First-principles data

Compound & Symmetry & Theory & Result \\
\hline
Pd3Cu12Au & No. 123 & DFT (r2SCAN) & plasma energy 6.48 eV; root-mean-square Fermi velocity 7.81 ×10⁵ m/s; resistivity–mean free path product (ρλ) 10.1 ×10⁻¹⁶ Ω m²; ħω_p,min 6.35 eV; maximum plasma frequency 6.54 eV; figure of merit ρλ along the optimal transport axis 9.91 ×10⁻¹⁶ Ω m² \\
RhPdCuSn & No. 216 & DFT (r2SCAN) & plasma energy 5.92 eV; root-mean-square Fermi velocity 5.79 ×10⁵ m/s; resistivity–mean free path product (ρλ) 9.60 ×10⁻¹⁶ Ω m² \\
NaSr3PtO6 & No. 167 & DFT (r2SCAN) & plasma energy 1.03 eV; root-mean-square Fermi velocity 1.20 ×10⁵ m/s; resistivity–mean free path product (ρλ) 59.7 ×10⁻¹⁶ Ω m²; ħω_p,min 1.03 eV; maximum plasma frequency 1.04 eV; figure of merit ρλ along the optimal transport axis 56.7 ×10⁻¹⁶ Ω m² \\
Au3Ge2 & No. 63 & DFT (r2SCAN) & plasma energy 5.44 eV; root-mean-square Fermi velocity 7.48 ×10⁵ m/s; resistivity–mean free path product (ρλ) 13.5 ×10⁻¹⁶ Ω m²; ħω_p,min 4.45 eV; maximum plasma frequency 5.92 eV; figure of merit ρλ along the optimal transport axis 10.9 ×10⁻¹⁶ Ω m² \\
SrPtP2 & No. 10 & DFT (r2SCAN) & plasma energy 1.93 eV; root-mean-square Fermi velocity 6.07 ×10⁵ m/s; resistivity–mean free path product (ρλ) 86.8 ×10⁻¹⁶ Ω m²; ħω_p,min 1.22 eV; maximum plasma frequency 2.24 eV; figure of merit ρλ along the optimal transport axis 69.4 ×10⁻¹⁶ Ω m² \\
Sr2Pd6Sb3 & P-62m & DFT (r2SCAN) & plasma energy 2.80 eV; root-mean-square Fermi velocity 5.51 ×10⁵ m/s; resistivity–mean free path product (ρλ) 36.0 ×10⁻¹⁶ Ω m²; ħω_p,min 2.65 eV; maximum plasma frequency 3.08 eV; figure of merit ρλ along the optimal transport axis 26.2 ×10⁻¹⁶ Ω m² \\
MnFe & No. 8 & DFT (r2SCAN) & plasma energy 2.60 eV; root-mean-square Fermi velocity 2.23 ×10⁵ m/s; resistivity–mean free path product (ρλ) 17.5 ×10⁻¹⁶ Ω m²; ħω_p,min 1.00 eV; maximum plasma frequency 3.28 eV; figure of merit ρλ along the optimal transport axis 11.2 ×10⁻¹⁶ Ω m² \\
LaCuAu & P-6m2 & DFT (r2SCAN) & plasma energy 5.00 eV; root-mean-square Fermi velocity 6.03 ×10⁵ m/s; resistivity–mean free path product (ρλ) 12.5 ×10⁻¹⁶ Ω m²; ħω_p,min 4.20 eV; maximum plasma frequency 5.35 eV; figure of merit ρλ along the optimal transport axis 11.1 ×10⁻¹⁶ Ω m² \\
ScZr3Sb2 & I4mm & DFT (r2SCAN) & plasma energy 3.47 eV; root-mean-square Fermi velocity 3.26 ×10⁵ m/s; resistivity–mean free path product (ρλ) 15.1 ×10⁻¹⁶ Ω m²; ħω_p,min 2.52 eV; maximum plasma frequency 3.86 eV; figure of merit ρλ along the optimal transport axis 12.6 ×10⁻¹⁶ Ω m² \\
Mg8Zn & I4/mmm & DFT (r2SCAN) & plasma energy 7.71 eV; root-mean-square Fermi velocity 10.9 ×10⁵ m/s; resistivity–mean free path product (ρλ) 9.38 ×10⁻¹⁶ Ω m²; ħω_p,min 7.58 eV; maximum plasma frequency 7.94 eV; figure of merit ρλ along the optimal transport axis 8.92 ×10⁻¹⁶ Ω m² \\
HoRhIn & No. 189 & DFT (r2SCAN) & plasma energy 3.40 eV; root-mean-square Fermi velocity 4.04 ×10⁵ m/s; resistivity–mean free path product (ρλ) 18.5 ×10⁻¹⁶ Ω m²; ħω_p,min 2.91 eV; maximum plasma frequency 4.22 eV; figure of merit ρλ along the optimal transport axis 12.2 ×10⁻¹⁶ Ω m² \\
Mg2Au6Sn & No. 12 & DFT (r2SCAN) & plasma energy 6.25 eV; root-mean-square Fermi velocity 10.2 ×10⁵ m/s; resistivity–mean free path product (ρλ) 13.5 ×10⁻¹⁶ Ω m²; ħω_p,min 5.75 eV; maximum plasma frequency 6.91 eV; figure of merit ρλ along the optimal transport axis 11.3 ×10⁻¹⁶ Ω m² \\
La3Pd7Si4 & No. 12 & DFT (r2SCAN) & plasma energy 2.69 eV; root-mean-square Fermi velocity 3.54 ×10⁵ m/s; resistivity–mean free path product (ρλ) 26.0 ×10⁻¹⁶ Ω m²; ħω_p,min 2.31 eV; maximum plasma frequency 3.25 eV; figure of merit ρλ along the optimal transport axis 17.6 ×10⁻¹⁶ Ω m² \\
ZrV6Ga6 & No. 71 & DFT (r2SCAN) & plasma energy 2.63 eV; root-mean-square Fermi velocity 2.81 ×10⁵ m/s; resistivity–mean free path product (ρλ) 21.5 ×10⁻¹⁶ Ω m²; ħω_p,min 2.16 eV; maximum plasma frequency 3.04 eV; figure of merit ρλ along the optimal transport axis 16.2 ×10⁻¹⁶ Ω m² \\
Ta6NbW5 & No. 71 & DFT (r2SCAN) & plasma energy 6.90 eV; root-mean-square Fermi velocity 6.05 ×10⁵ m/s; resistivity–mean free path product (ρλ) 6.86 ×10⁻¹⁶ Ω m²; ħω_p,min 6.45 eV; maximum plasma frequency 7.70 eV; figure of merit ρλ along the optimal transport axis 5.59 ×10⁻¹⁶ Ω m² \\
double perovskite Ca2CrReO6 & - & r2SCAN+U & plasma energy 0.30 eV; root-mean-square Fermi velocity 0.73 ×10⁵ m/s; resistivity–mean free path product (ρλ) 436 ×10⁻¹⁶ Ω m²; ħω_p,min 0.27 eV; maximum plasma frequency 0.33 eV; figure of merit ρλ along the optimal transport axis 367 ×10⁻¹⁶ Ω m² \\
Nb3CP & Cmcm & DFT (r2SCAN) & plasma energy 4.49 eV; root-mean-square Fermi velocity 4.46 ×10⁵ m/s; resistivity–mean free path product (ρλ) 12.0 ×10⁻¹⁶ Ω m²; ħω_p,min 3.45 eV; maximum plasma frequency 5.72 eV; figure of merit ρλ along the optimal transport axis 8.52 ×10⁻¹⁶ Ω m² \\
CaMgZn17 & R3m & DFT (r2SCAN) & plasma energy 5.10 eV; root-mean-square Fermi velocity 7.50 ×10⁵ m/s; resistivity–mean free path product (ρλ) 15.1 ×10⁻¹⁶ Ω m²; ħω_p,min 5.00 eV; maximum plasma frequency 5.14 eV; figure of merit ρλ along the optimal transport axis 15.0 ×10⁻¹⁶ Ω m² \\
Y2NiAl2 & No. 71 & DFT (r2SCAN) & plasma energy 3.23 eV; root-mean-square Fermi velocity 3.14 ×10⁵ m/s; resistivity–mean free path product (ρλ) 15.8 ×10⁻¹⁶ Ω m²; ħω_p,min 2.30 eV; maximum plasma frequency 4.01 eV; figure of merit ρλ along the optimal transport axis 10.3 ×10⁻¹⁶ Ω m² \\
YMg3Rh4 & P4/mmm & DFT (r2SCAN) & plasma energy 5.57 eV; root-mean-square Fermi velocity 6.37 ×10⁵ m/s; resistivity–mean free path product (ρλ) 10.4 ×10⁻¹⁶ Ω m²; ħω_p,min 5.49 eV; maximum plasma frequency 5.61 eV; figure of merit ρλ along the optimal transport axis 10.4 ×10⁻¹⁶ Ω m² \\
Mn3RuPt12 & No. 123 & DFT (r2SCAN) & plasma energy 5.20 eV; root-mean-square Fermi velocity 4.67 ×10⁵ m/s; resistivity–mean free path product (ρλ) 9.88 ×10⁻¹⁶ Ω m²; ħω_p,min 4.59 eV; maximum plasma frequency 5.48 eV; figure of merit ρλ along the optimal transport axis 8.83 ×10⁻¹⁶ Ω m² \\
AgTi2Te4 & No. 2 & r2SCAN+rVV10 & plasma energy 1.07 eV; root-mean-square Fermi velocity 2.61 ×10⁵ m/s; resistivity–mean free path product (ρλ) 121 ×10⁻¹⁶ Ω m²; ħω_p,min 0.81 eV; maximum plasma frequency 1.29 eV; figure of merit ρλ along the optimal transport axis 93.8 ×10⁻¹⁶ Ω m² \\
AgCr4SnSe8 & No. 216 & DFT (r2SCAN) & plasma energy 1.67 eV; root-mean-square Fermi velocity 2.95 ×10⁵ m/s; resistivity–mean free path product (ρλ) 61.4 ×10⁻¹⁶ Ω m²; spin polarization P of the electric current -40 % \\
MnTa3S6 & P6322 & DFT (r2SCAN) & plasma energy 2.33 eV; root-mean-square Fermi velocity 3.72 ×10⁵ m/s; resistivity–mean free path product (ρλ) 34.4 ×10⁻¹⁶ Ω m²; ħω_p,min 1.19 eV; maximum plasma frequency 2.73 eV; figure of merit ρλ along the optimal transport axis 24.9 ×10⁻¹⁶ Ω m² \\